Within DFT (r2SCAN), hexagonal B2 In2 Rh6 Sn3 [P6̄2m] is found to have a volume of 16.2 Å³ per atom.